Calculated properties

According to PBEsol+D3(BJ), BaHSeI in Cmc21 has a reciprocal of the direction-averaged inverse hole effective mass of 1.817 m₀.
At the DFT (LDA) level, monoclinic N1 S1 Sb1 in P2_1/c shows a reciprocal of the direction-averaged inverse hole effective mass of 0.373 m₀.
According to DFT-PBEsol, tetragonal cesium gold hydride Cs2AuH5 in I4mm has a reciprocal of the direction-averaged inverse hole effective mass of 1.257 m₀, a Voigt–Reuss–Hill shear modulus of 5.06 GPa, a polycrystalline Young's modulus (Hill) of 13.28 GPa, a single-crystal elastic constant C11 of 17.86 GPa and a single-crystal elastic constant C12 of 7.83 GPa.
According to r2SCAN+D3(BJ), monoclinic copper hafnium sulfide Cu2HfS3 in P2_1/m has a reciprocal of the direction-averaged inverse hole effective mass of 0.536 m₀.
At the DFT-PBEsol level, rhombohedral zinc hafnium oxide ZnHfO3 in R3c shows a reciprocal of the direction-averaged inverse hole effective mass of 2.681 m₀.
At the DFT-PBEsol level, orthorhombic Cd1 Hg1 Mg2 S3 Se1 in Amm2 shows a reciprocal of the direction-averaged inverse hole effective mass of 0.382 m₀, a highest Γ-point phonon frequency of the simulation cell of 340.0 1/cm and an energy of mixing ΔE_mix (reference states: CdHg3S3Se and CdMg3S3Se, both in space group Amm2) of 8.493 meV/atom.
According to DFT-PBEsol, TiPtO4 in I41md has a reciprocal of the direction-averaged inverse hole effective mass of 1.371 m₀, a Voigt–Reuss–Hill shear modulus of 80.86 GPa, a polycrystalline Young's modulus (Hill) of 218.4 GPa, a single-crystal elastic constant C11 of 460.1 GPa and a single-crystal elastic constant C12 of 35.20 GPa.
According to DFT-PBEsol, Zn2SnGeN4 in Pc has a reciprocal of the direction-averaged inverse hole effective mass of 0.323 m₀ and an energy of mixing ΔE_mix (reference states: ZnGeN2 and ZnSnN2, both in space group Pna21) of 4.208 meV/atom.
According to HLE17, monoclinic In4 S1 Se2 Te1 in Pm has a reciprocal of the direction-averaged inverse hole effective mass of 0.310 m₀.
At the DFT-r2SCAN level, monoclinic Cd4 S1 Se2 Te2 Zn1 in C2 shows a reciprocal of the direction-averaged inverse hole effective mass of 0.254 m₀ and an energy of mixing ΔE_mix (reference states: Cd4ZnSTe4 and Cd4ZnSSe4, both in space group Imm2) of 8.081 meV/atom.
At the HISS+SOC level, a sheet of monoclinic tin zirconium bromide SnZrBr6 in C2/m (2 monolayers) (remark: doubtful) shows a reciprocal of the direction-averaged inverse hole effective mass of 0.291 m₀.
According to DFT (LDA), tetragonal B2 N1 P1 in P-4m2 has a reciprocal of the direction-averaged inverse hole effective mass of 0.315 m₀.
At the r2SCAN+rVV10 level, monoclinic lithium barium zirconium sulfide Li2Ba2ZrS5 in C2/m shows a reciprocal of the direction-averaged inverse hole effective mass of 0.648 m₀.
At the WC level, monoclinic Al3 As1 Ga1 P1 Sb2 in Cm shows a reciprocal of the direction-averaged inverse hole effective mass of 0.170 m₀.
According to DFT-r2SCAN, cubic Ti-Fe-Ru-Al compound Ti4Fe3RuAl8 in P-43m has a reciprocal of the direction-averaged inverse hole effective mass of 0.761 m₀ and an energy of mixing ΔE_mix (reference states: TiRuAl2 and TiFeAl2, both in space group F-43m) of 2.384 meV/atom.
According to DFT-PBEsol, orthorhombic Al2 In3 N2 P3 in Imm2 (remark: doubtful) has a reciprocal of the direction-averaged inverse hole effective mass of 0.152 m₀.
According to DFT-PBEsol, trigonal calcium lead telluride CaPb2Te3 in P-3m1 has a reciprocal of the direction-averaged inverse hole effective mass of 0.179 m₀, a Voigt–Reuss–Hill shear modulus of 24.56 GPa, a polycrystalline Young's modulus (Hill) of 61.95 GPa, a single-crystal elastic constant C11 of 73.62 GPa and a single-crystal elastic constant C12 of 21.27 GPa.
According to r2SCAN+D3(BJ), trigonal As1 Cl1 S1 in P3m1 has a reciprocal of the direction-averaged inverse hole effective mass of 0.960 m₀, a Voigt–Reuss–Hill shear modulus of 16.40 GPa, a polycrystalline Young's modulus (Hill) of 41.96 GPa, a single-crystal elastic constant C11 of 91.24 GPa, a single-crystal elastic constant C12 of 36.90 GPa and a single-crystal elastic constant C13 of 10.98 GPa.
According to DFT-PBEsol, tetragonal Br1 Cs2 I1 O8 in I-4m2 (remark: doubtful: two programs disagree under PBEsol) has a reciprocal of the direction-averaged inverse hole effective mass of 4.730 m₀.
At the DFT-r2SCAN level, monoclinic Bi1 Cs2 Na2 Sb1 Tl2 in Pm shows a reciprocal of the direction-averaged inverse hole effective mass of 0.437 m₀ and an energy of mixing ΔE_mix (reference states: CsNaTlBi and CsNaTlSb, both in space group R3m) of 0.417 meV/atom.
At the DFT-PBEsol level, trigonal Cd1 Se2 Te1 Zn2 in P3m1 shows a reciprocal of the direction-averaged inverse hole effective mass of 0.174 m₀, a Voigt–Reuss–Hill shear modulus of 21.42 GPa, a polycrystalline Young's modulus (Hill) of 56.80 GPa, a single-crystal elastic constant C11 of 87.00 GPa and a single-crystal elastic constant C12 of 38.49 GPa.
According to DFT (LDA), triclinic Re2 S3 Se1 in P-1 has a reciprocal of the direction-averaged inverse hole effective mass of 1.154 m₀.
At the DFT-HSE06 level, cubic K-Ba-Hg-Bi compound KBaHgBi in F-43m shows a reciprocal of the direction-averaged inverse hole effective mass of 0.388 m₀.
At the DFT-PBEsol level, tetragonal Al5 P4 Sb1 in I-4 shows a reciprocal of the direction-averaged inverse hole effective mass of 0.328 m₀, a Voigt–Reuss–Hill shear modulus of 41.58 GPa, a polycrystalline Young's modulus (Hill) of 106.0 GPa, a single-crystal elastic constant C11 of 125.3 GPa and a single-crystal elastic constant C12 of 50.49 GPa.